First-principles data

Calculations on V_O in amorphous In-Ga-O (In:Ga = 1:1 at. ratio) (model 6 (180 atoms/cell), Fermi level at EC, reservoir ½O2) with hybrid DFT (HSE06) (remark: a learned potential made the glass; not checked against measurements) yield a defect formation energy at the lowest-energy site, q = +2 of 1.93 eV and a defect formation energy at the lowest-energy site, q = 0 of 2.65 eV. Calculations on gaseous AlMe2(OPh)⁺ (doublet, cation of: dimethyl(phenoxo)aluminium) with ωB97X-D3(BJ) yield a Hirshfeld charge of the aluminum atom of 0.70 e, a net Hirshfeld charge of each methyl (CH3) ligand of -0.10 e, a Hirshfeld charge on the phenoxo ligand of 0.51 e, a Hirshfeld spin on Al of 0.01, a Hirshfeld fragment spin population per methyl ligand of 0.01 and a Hirshfeld spin population on the phenoxo ligand of 0.98. Calculations on layered hexagonal (held flat) Al0.75Sc0.25N with Mg on 2.08% of the cation sites and O on 2.08% of the anion sites (stress-free, one quasi-random Al35Sc12MgN47O cell) with HSE06 on r²SCAN+rVV10 geometries (remark: not checked against measurements) yield a ΔE relative to wurtzite of 110.7 meV per formula unit. Calculations on C on O's site next to interstitial Cu in α-quartz SiO2 (P3221) (charge 0, spin 1/2, about C1 symmetry, nucleus: Cu with 1 C at 1.82 Å and 1 O at 1.94 Å, part of the defect, 1.82 Å from the atom with the most spin) with DD-PBE0 on HSE06 geometries (remark: not checked against measurements) yield a ⁶³Cu quadrupole coupling constant CQ of 71.6 MHz. Calculations on Zn substituting for Al (Zn(Al)) in ordered In0.125Al0.875N (Cm, monoclinic) (ordered-alloy cell, site 4b, N coordination number 4, mean interatomic distance to these N atoms 1.90 Å) with hybrid DFT (HSE06) yield a r_min(Zn–N), charge state q = 0 of 2.02 Å, a displacement of Zn from the lattice site in charge state 0 of 0.07 Å, a r_min(Zn–N), charge state q = -1 of 2.02 Å and a displacement of Zn from the lattice site in charge state -1 of 0.02 Å. Calculations on the reaction Ru(dmbd)(CO)3* → Ru(CH3C(CH)C(CH2)CH3)(CO)3* + H* on Ru(0001) precovered with 7.5 O per nm² (1.59 nm² cell, dmbd: 2,3-dimethylbutadiene) with RPBE//rev-vdW-DF2 yield an ETS − E(gas-phase reactant) of 1.62 eV. Calculations on cation-deficient wurtzite Al0.75Sc0.25N with 2.08% of cation sites vacant to compensate Si on 6.25% of cation sites ((0001) film, +2% epitaxial strain, one Al32Sc12Si3N48 SQS supercell) with DFT (r2SCAN) (remark: not checked against measurements) yield a lattice constant a of 3.280 Å and a unit-cell dimension along the c axis of 4.904 Å. With transition-state theory on optB88-vdW//r²SCAN+rVV10 (no better than guessing on published processes), we obtain for the initial uptake of bis(cyclopentadienyl)dimethylhafnium after the inhibitor trimethoxy(propyl)silane (100 Pa; a layer with a one-molecule gap in each cell wherever it stays) on clean Cu(111) vs. amorphous SiO2 with 4.1 OH/nm² (precursor partial pressure 10 Pa) (remark: r2SCAN+rVV10 missed its lab check on sticking probabilities; first steps on ideal surfaces, not a film's selectivity; one patch of a glass that a learned potential made; the limits are for a further step that takes 1 s or no time; the slab has a lower form; this approach missed its lab check on selectivity; uptake on Cu(111) may be too high) a lower bound on log10 of the ratio of uptake rates, Cu(111) to SiO2, at 150 °C of -11.8, a lower bound on log10 of the ratio of uptake rates, Cu(111) to SiO2, at 250 °C of -4.8, a lower bound on log10 of the ratio of uptake rates, Cu(111) to SiO2, at 350 °C of -3.8, an upper limit of log10 of the uptake rate on Cu(111) over that on SiO2 at 150 °C of -6.1, an upper limit of log10 of the uptake rate on Cu(111) over that on SiO2 at 250 °C of 0.1 and an upper limit of log10 of the uptake rate on Cu(111) over that on SiO2 at 350 °C of 0.3. Calculations on the gas-phase reaction BMe2(tBu) → BMe2 + tBu with a collision-limit estimate on ωB97M(2)//PBE0-D3(BJ) (remark: not checked against measurements) yield a log10 of an upper bound on the high-pressure rate constant in s⁻¹ at 200 °C of -23.6, a log10 of an upper bound on the high-pressure rate constant in s⁻¹ at 300 °C of -16.0 and a log10 of an upper bound on the high-pressure rate constant in s⁻¹ at 400 °C of -10.6. With PBE0-D3(BJ)//ωB97X-D3(BJ), we obtain for the process ReCl4(g) + e⁻ → ReCl3(g) + Cl⁺(g) + 2e⁻ (remark: not checked against measurements) an Eth (thermochemical, 0 K) of 16.25 eV. Calculations on Sn substituting for P (Sn(P)) in InP (defects of charge -1 at 1 × 10²⁰ cm⁻³, no scattering by free electrons or holes) with HSE06 (partly with r²SCAN force constants) + T-matrix and Boltzmann transport (remark: the same calculation in r2SCAN missed its lab check on dopants that give free carriers; the defect's scattering is probably a little low) yield a ⟨τph-def⁻¹⟩ at 0.5 THz of 0.050 ns⁻¹, a ⟨τph-def⁻¹⟩ at 1 THz of 1.6 ns⁻¹, a ⟨τph-def⁻¹⟩ at 1.5 THz of 76 ns⁻¹, a ⟨τph-def⁻¹⟩ at 2 THz of 73 ns⁻¹ and a ⟨τph-def⁻¹⟩ at 3 THz of 50 ns⁻¹. With transition-state theory on r²SCAN+rVV10, we obtain for one CO2 molecule in amorphous organosilicate dielectric (SiCOH) averaging 0.33 methyl groups per silicon atom (simulated as Si30C10O55H30) (at one supercell's bottleneck, with a closest O–H contact of 2.35 Å and its centre 2.36 Å from the nearest atom of the empty host) (remark: not checked against measurements; the glass is a bond-switching model; may hold only below about 10^5 Pa; one of the path's saddles is unconfirmed, so the barrier may be too low; uncertain by an order of magnitude or more; a real film may be far more permeable) a common logarithm of that cell's permeation coefficient in mol/(m s Pa) for a dilute gas at 25 °C of -23.5. Calculations on an isolated pair of neutral Ne and Na atoms (lowest electronic state found, classical scattering by the repulsive part of the potential, by centre-of-mass energy) with scalar-relativistic LDA (remark: not checked against measurements) yield a momentum-transfer cross section at 100 eV of 2.22 Å², a momentum-transfer cross section at 300 eV of 1.04 Å², a momentum-transfer cross section at 1000 eV of 0.435 Å² and a momentum-transfer cross section at 3000 eV of 0.172 Å². With B2GP-PLYP-D3(BJ)//ωB97X-D3(BJ), we obtain for gaseous RuF2(NH2)⁻ (triplet, anion of: amidodifluororuthenium) an E_elec(S = 2) − E_elec(S = 1) of 0.23 eV. With HSE06-D3(BJ)//r²SCAN+rVV10, we obtain for ethanol adsorbed on Si(100)-(2×1):H with one H per dimer atom (supercell area of 1.18 nm²) (remark: not checked against measurements) an energy of molecular adsorption, with negative values meaning bound of -0.33 eV. Calculations on migration of atomic carbon out toward the Al-terminated (001) face of θ-phase CuAl2 (1.4 C/nm², most stable site at 2.15–4.3 Å depth → most stable site at depth ≤ 2.15 Å) with rev-vdW-DF2 + harmonic transition-state theory (remark: not checked against measurements) yield a log10 of the rate coefficient in 1/s at 200 °C of 7.2, a log10 of the rate coefficient in 1/s at 300 °C of 8.2 and a log10 of the rate coefficient in 1/s at 400 °C of 9.0. Calculations on cleavage along the (111) plane of MoSi2 (I4/mmm, tetragonal) (C11b crystal, decohesion between two silicon planes initially 0.37 Å apart) with DFT (r2SCAN) yield a cohesive stress at a rigid separation of 0.15 Å of 20.6 GPa, a cohesive stress at a rigid separation of 0.3 Å of 32.0 GPa, a cohesive stress at a rigid separation of 0.45 Å of 37.2 GPa, a cohesive stress at a rigid separation of 0.6 Å of 38.3 GPa, a cohesive stress at a rigid separation of 0.8 Å of 36.1 GPa and a cohesive stress at a rigid separation of 1.05 Å of 30.0 GPa. With r²SCAN+rVV10, we obtain for Cl2(ads) on bare α-phase Al2O3(0001) (molecular adsorption, coverage 0.73 nm⁻²) (remark: at best metastable, as a reacted form is lower in r2SCAN+rVV10) a shortest bond from adsorbate Cl to surface Al of 2.36 Å and a largest change in chlorine-chlorine bond length on adsorption of 0.079 Å. Calculations on an antiparallel bilayer of HfS2 midway between AbC AcB and AbC BaC stacking (at +4% biaxial strain, sites lettered from the bottom, anions in capitals) with DFT (LDA) (remark: not checked against measurements) yield an E − E(AbC AcB) of 11.52 meV per unit cell and an interlayer distance between facing atomic planes of 3.001 Å. Calculations on the loss of one Cl atom from adsorbed RhCl(PF3)2 to the Rh(111) surface, leaving Rh(PF3)2* and Cl*, at a chlorine precoverage of 6.4 atoms per nm² (A = 1.57 nm²) with harmonic transition-state theory on r²SCAN+rVV10//rev-vdW-DF2 (remark: the same calculation in rev-vdW-DF2 missed its lab check on clean surfaces' barriers; any barrier to entering the layer is left out; the slab's lower magnetic state isn't used; may be too fast, as any rise to the separated fragments isn't counted) yield a base-10 logarithm of the reaction probability per incident gas molecule at 300 °C, if not blocked by the layer of 0.0. With HSE06+rVV10 on r²SCAN+rVV10 geometries, we obtain for Cd adatom on free-standing graphene with a divacancy (remark: not checked against measurements; a trap on the path costs more to leave) a through-sheet diffusion barrier from where the atom lands of 1.16 eV. Calculations on the reaction BuPO3H2 → O2P(OH)Bu* + H* (by O-H scission; BuPO3H2 = butylphosphonic acid) on amorphous TiO2 with 4.1 OH per nm² (1.46 nm² cell, gas at 10 Pa) with transition-state theory on rev-vdW-DF2//r²SCAN+rVV10 (remark: this method missed its lab check on sticking probabilities; one patch of a glass that a learned potential made; the product can fall back, so it assumes a further step that takes 1 s) yield a log10 of the site-normalized net reaction rate in s⁻¹ at 150 °C, with competing channels neglected of 1.0, a log10 of the site-normalized net reaction rate in s⁻¹ at 250 °C, with competing channels neglected of 0.9, a log10 of the site-normalized net reaction rate in s⁻¹ at 350 °C, with competing channels neglected of -0.9 and a log10 of the site-normalized net reaction rate in s⁻¹ at 450 °C, with competing channels neglected of -3.0. With scalar-relativistic PBE0, we obtain for an isolated neutral K–Y atom pair (state: lowest found, energy reference: free atoms) (remark: not checked against measurements) an interaction potential at an internuclear distance of 1.2 Å of 65.70 eV, an interaction potential at an internuclear distance of 1.3 Å of 46.07 eV, an interaction potential at an internuclear distance of 1.4 Å of 32.59 eV, an interaction potential at an internuclear distance of 1.5 Å of 23.21 eV, an interaction potential at an internuclear distance of 1.6 Å of 16.57 eV and an interaction potential at an internuclear distance of 1.8 Å of 8.399 eV. Calculations on a Si atom (bonded to 4 O at 1.61 to 1.64 Å; 1.2 Å into the amorphous SiO2 from the SiO2/HfO2 interface nearest the channel's lower face) in a stack of La-doped HfO2/SiO2/Si(001) with hybrid DFT (HSE06) (remark: one small model of the interface) yield a q_IAO(Si) in the ground state of 1.79 e.